Computed values

1. tetragonal PtRuTa2 (P4/mmm): r2SCAN meta-GGA D(E_F) 0.72 per eV per atom
2. trigonal ZnPd2Sr6 (P-31m): r2SCAN meta-GGA unscreened Drude plasma energy 1.96 eV, unscreened plasma energy (minimum over polarisation directions) 1.87 eV, lowest-energy plasmon 5.05 eV, localized surface plasmon resonance quality factor −ε_1/ε_2 at 633 nm 1.1, solar absorptance of an opaque sample 38 %, luminous transmittance of a 10 nm thick film 55 %
3. orthorhombic SnTi12Sb3 (Pmmm): r2SCAN meta-GGA logarithmic volume derivative of the magnetic moment 1.80, bulk modulus 116 GPa
4. Ba3Sc2TaO9 (P-3m1): r2SCAN meta-GGA DOS at E_F with SOC 0.30 per eV per atom
5. monoclinic C12H10O12Pb3 (C2/c): r2SCAN+rVV10 effective mass of holes in the c direction 12 mₑ, b-axis hole effective mass 16 mₑ, effective hole mass m_h along the reciprocal axis a* 32 mₑ
6. NbNiPt5 (P4/mmm): r2SCAN meta-GGA plasma frequency 4.41 eV, root-mean-square Fermi velocity 4.36 ×10⁵ m/s, ρ·λ 12.1 ×10⁻¹⁶ Ω m², plasma frequency along the direction where it is lowest 4.32 eV, maximum plasma frequency 4.46 eV, ρλ product along the best axis 12.0 ×10⁻¹⁶ Ω m²
7. ZrCrGa5 (P4/mmm): r2SCAN meta-GGA cell volume per atom 16.9 A^3/atom
8. orthorhombic V2FeO5 (Cmcm): HSE06 hybrid DFT computed minimum direct energy gap 1.56 eV
9. Fe3Pd3Pt2 (Cmmm): r2SCAN meta-GGA plasma frequency 5.75 eV, root-mean-square Fermi velocity 5.94 ×10⁵ m/s, ρ·λ 11.3 ×10⁻¹⁶ Ω m², plasma frequency along the direction where it is lowest 5.64 eV, maximum plasma frequency 5.90 eV, ρλ product along the best axis 9.98 ×10⁻¹⁶ Ω m²
10. tetragonal Zr5Si2Bi (I4/mcm): r2SCAN meta-GGA 450 nm reflectance 43 %, 550 nm reflectance 46 %, 633 nm reflectance 46 %, 650 nm reflectance 46 %
11. Na2TmReN4 (Pmn21): r2SCAN meta-GGA formation energy per atom -0.83 eV atom⁻¹
12. cubic TiHf3N (Pm-3m): r2SCAN meta-GGA principal component of the electric field gradient at the hafnium site -28.8 ×10²¹ V/m², hafnium electric field gradient (EFG) asymmetry parameter 0.00, Hf quadrupolar coupling constant C_Q (absolute value) 2345 MHz, highest zero-field quadrupole resonance frequency of the Hf nuclei 502 MHz, principal component of the electric field gradient at the titanium site 0.00 ×10²¹ V/m², principal component of the electric field gradient at the nitrogen site 0.00 ×10²¹ V/m²
13. Ba3Pd2Cu (Pnma): r2SCAN meta-GGA cell volume per atom 31.4 A^3/atom
14. monoclinic Sr4PSe2Br (P2/m): r2SCAN+rVV10 energy spacing of the two uppermost valence bands 0.16 eV
15. KAg2IrF8 (P2/m), 193Ir Mössbauer spectrum: r2SCAN meta-GGA Ir Mössbauer isomer shift with respect to iridium metal -1.48 mm/s
16. monoclinic Li7RbSi2O8 (C2/m): HSE06 hybrid DFT computed minimum direct energy gap 6.76 eV, computed E_gap with SO coupling 6.71 eV
17. monoclinic VAcRbS4 (P21/m): HSE06 hybrid DFT computed band gap E_g 1.89 eV
18. rhombohedral PuLi8O6 (R-3): r2SCAN+U magnetic moment per atom 0.27 μB per atom
19. tetragonal BiAcO4 (I41/a): r2SCAN meta-GGA cell volume per atom 16.1 A^3/atom
20. hexagonal Al3Ag6La2 (P-62m): r2SCAN meta-GGA formation energy per atom -0.25 eV atom⁻¹
21. triclinic C6H20CuN10 (P-1): HSE06 hybrid DFT computed band gap E_g 3.58 eV
22. tetragonal RaTe2 (I4/mcm): r2SCAN+rVV10 5s-projected electron count per Te site in the occupied bands 1.9, DOS-weighted average of E − E_VBM over occupied Te 5s states -10.87 eV, 5p-projected electron count per Te site in the occupied bands 4.8, DOS-weighted average of E − E_VBM over occupied Te 5p states -2.34 eV
23. monoclinic WLa2O6 (P2/c): r2SCAN meta-GGA average atomic basin volume of lanthanum from Bader analysis 18.1 Å³, average atomic basin volume of tungsten from Bader analysis 9.2 Å³, average atomic basin volume of oxygen from Bader analysis 13.9 Å³
24. monoclinic UPd2Cs2Se4 (C2/m): r2SCAN+rVV10 D(E_F) 0.63 per eV per atom
25. orthorhombic MnEuOSe (Cmc21): r2SCAN meta-GGA 2p-projected electron count per O site in the occupied bands 5.0, DOS-weighted average of E − E_VBM over occupied O 2p states -5.52 eV, 4p-projected electron count per Se site in the occupied bands 4.8, DOS-weighted average of E − E_VBM over occupied Se 4p states -4.27 eV
26. monoclinic Y4Si3S12 (P21/c): r2SCAN meta-GGA cell volume per atom 23.1 A^3/atom
27. orthorhombic RhNiSc (Imma): r2SCAN meta-GGA Fermi-level DOS projected onto Sc 3d orbitals (per eV per Sc atom) 0.60, Fermi-level DOS projected onto Ni 3d orbitals (per eV per Ni atom) 1.07, Fermi-level DOS projected onto Rh 4d orbitals (per eV per Rh atom) 0.82
28. tetragonal TiCu2Cs2S4 (P42/mcm): r2SCAN+rVV10 CBM effective mass 0.89 mₑ
29. orthorhombic PuMnKSe3 (Cmcm): r2SCAN+rVV10 effective mass of holes in the c direction 3.1 mₑ, m_h* along a 37 mₑ
30. Mg3Pt2Al (Fd-3m): r2SCAN meta-GGA plasma frequency 4.20 eV, root-mean-square Fermi velocity 6.11 ×10⁵ m/s, ρ·λ 18.0 ×10⁻¹⁶ Ω m²
31. Rb3AsCl6 (P21/c): r2SCAN+rVV10 b-axis hole effective mass 3.7 mₑ, effective mass of holes along c* 3.7 mₑ, m_h* along a 4.7 mₑ
32. monoclinic Cr2MnTlO8 (C2/m): r2SCAN+U Weiss temperature θ_W -1.1 K